Simulation summary

r2SCAN run on tetragonal Ge₂LuNi₂ (space group I4/mmm) finished: share of sunlight that a flat surface absorbs = 43 %, plasmonic quality −ε1/ε2 at 633 nm = 0.08, reflectance at 633 nm = 44 %, transmittance of daylight through a film 10 nm thick = 41 %, contrast of the reflectance between polarisations at 633 nm = 9 points, mean ε2 of the transitions between bands from 800 to 2500 nm = 25.2
r2SCAN run on monoclinic BaPt₂Sb₂ (space group C2/m) finished: share of sunlight that a flat surface absorbs = 45 %, plasmonic quality −ε1/ε2 at 633 nm = 0.20, reflectance at 633 nm = 49 %, transmittance of daylight through a film 10 nm thick = 40 %, contrast of the reflectance between polarisations at 633 nm = 5 points, ratio of the second-greatest to the greatest of the three principal plasma energies = 1
r2SCAN run on tetragonal CaCo₂Si₂ (space group I4/mmm) finished: share of sunlight that a flat surface absorbs = 47 %, plasmonic quality −ε1/ε2 at 633 nm = 0.11, reflectance at 633 nm = 47 %, share of daylight that a film 10 nm thick passes = 41 %
r2SCAN+rVV10 run on tetragonal Bi₅Hg₂Li₅ (space group I4mm) finished: share of sunlight that a flat surface absorbs = 15 %, plasmonic quality −ε1/ε2 at 633 nm = 2.33, reflectance at 633 nm = 88 %, transmittance of daylight through a film 10 nm thick = 33 %, contrast of the reflectance between polarisations at 633 nm = 13 points
r2SCAN run on orthorhombic BaGe (space group Cmcm) finished: share of sunlight that a flat surface absorbs = 60 %, plasmonic quality −ε1/ε2 at 633 nm = 0.00, reflectance at 633 nm = 40 %, transmittance of daylight through a film 10 nm thick = 33 %, contrast of the reflectance between polarisations at 633 nm = 8 points, ratio of the second-greatest to the greatest of the three principal plasma energies = 0.69
r2SCAN run on hexagonal In₄MoS₄Ta (space group P6̄m2) finished: share of sunlight that a flat surface absorbs = 34 %, plasmonic quality −ε1/ε2 at 633 nm = 0.77, reflectance at 633 nm = 64 %, transmittance of daylight through a film 10 nm thick = 45 %
r2SCAN run on orthorhombic GaMgPd (space group Pnma) finished: share of sunlight that a flat surface absorbs = 31 %, plasmonic quality −ε1/ε2 at 633 nm = 0.82, reflectance at 633 nm = 71 %, transmittance of daylight through a film 10 nm thick = 31 %
r2SCAN run on YMgSn (space group I4/mmm) finished: share of sunlight that a flat surface absorbs = 51 %, plasmonic quality −ε1/ε2 at 532 nm = 0.00, reflectance at 532 nm = 47 %, transmittance of daylight through a film 10 nm thick = 28 %, contrast of the reflectance between polarisations at 532 nm = 1 points
r2SCAN+rVV10 run on trigonal IrPd₂Te₆ (space group P3̄1m) finished: share of sunlight that a flat surface absorbs = 37 %, ratio of the second-greatest to the greatest of the three principal plasma energies = 1, mean absorption of a small sphere in water from 400 to 700 nm = 15.6 μm² per μm³
r2SCAN run on cubic GeLiZn₂ (space group Fm3̄m) finished: share of sunlight that a flat surface absorbs = 25 %, plasmonic quality −ε1/ε2 at 633 nm = 0.36, reflectance at 633 nm = 72 %, transmittance of daylight through a film 10 nm thick = 9 %, contrast of the reflectance between polarisations at 633 nm = 0 points, ratio of the second-greatest to the greatest of the three principal plasma energies = 1
r2SCAN run on cubic BiTl (space group Pm3̄m) finished: share of sunlight that a flat surface absorbs = 22 %, plasmonic quality −ε1/ε2 at 250 nm = 1.51, reflectance at 250 nm = 66 %, transmittance of daylight through a film 10 nm thick = 22 %, contrast of the reflectance between polarisations at 250 nm = 0 points, ratio of the second-greatest to the greatest of the three principal plasma energies = 1
r2SCAN run on SrCd4 (space group I4/mmm) finished: share of sunlight that a flat surface absorbs = 26 %, plasmonic quality −ε1/ε2 at 350 nm = 0.65, reflectance at 350 nm = 57 %, transmittance of daylight through a film 10 nm thick = 47 %, contrast of the reflectance between polarisations at 350 nm = 2 points